DFT results

- MoMnGaC (P63mc), B substituting for C, 1 in 8: r2SCAN near-Fermi-level density of states (DOS, window half-width ≈ 0.4 eV) 0.430 states/eV per atom, degree of spin polarisation around EF -26.34 %, net spin magnetization integrated over the cell 17.61 μB, maximum local spin moment 2.638 μB
- Rh3Cu4 (I4/mmm), (110) surface, 7.5 Å film: LDA work function φ 5.16 eV
- HfB(100) (Cmcm), film 10.5 angstroms in thickness: r2SCAN near-Fermi-level density of states (DOS, window half-width ≈ 0.2 eV) 0.401 states/eV per atom
- HfRhSn (P-62c): LAK near-Fermi-level density of states (DOS, window half-width ≈ 0.4 eV) 0.303 states/eV per atom
- PtPd5GeSi2 (Amm2), (010) surface, 11.2 Å film: LDA work function φ 4.82 eV
- NaBC (P63/mmc), (11-20) surface, 8.4 Å film: HSE06 E_vac − E_VBM 3.27 eV
- Cu₂SnP₂(11-20) (P-3m1), film 7.6 angstroms in thickness: PBEsol work function φ 4.61 eV
- Ti₂NbRu₆Al₃(10-10) (P-3m1), film 11.1 angstroms in thickness: r2SCAN+SOC near-Fermi-level density of states (DOS, window half-width ≈ 0.2 eV) 0.419 states/eV per atom
- KAuSe(010) (Cmcm), film 4.1 angstroms in thickness: WC computed smallest valence-to-conduction band gap at the same k-point 2.514 eV
- BaHAt (P4/nmm), (100) surface, 11.8 Å film: HSE06 E_vac − E_VBM 5.08 eV
- InGaAlN₃ (Cc): PBEsol GH 89.84 GPa, modulus of elasticity (Hill average) 230.0 GPa, Poisson's ratio νH in the Hill approximation 0.280, Vickers hardness HV from an empirical formula 13.57 GPa
- SC16 GaAs (Pa-3), Ir substituting for Ga, 1 in 16: r2SCAN computed largest gap near EF 0.277 eV, computed gap between the highest occupied and lowest unoccupied levels 0.000 eV; vs observed: undoped GaAs (F-43m): band gap = 1.42 eV (300 K)
- Nb3Mo (Fm-3m): r2SCAN near-Fermi-level density of states (DOS, window half-width ≈ 0.4 eV) 1.076 states/eV per atom
- In4Al2P5Sb (P1), Se substituting for P (site 4 of 5), 1 in 10: r2SCAN a-axis length 4.184 angstrom, unit cell dimension b 7.239 angstrom, unit cell dimension c 10.99 angstrom, mean dopant–neighbour distance over the 4 closest atoms 2.684 angstrom, volume change per atom 2.003 %
- LiH2N (C2/c), sheet, 1 layer: optB88-vdW E_vac − E_VBM 4.59 eV
- ordered ScPt₅Sb₀.₅As₀.₅ (I4/mmm): MS2 (remark: doubtful: the average over energy may be far from the value at the Fermi level itself, and can even change the other way) near-Fermi-level density of states (DOS, window half-width ≈ 0.4 eV) 0.232 states/eV per atom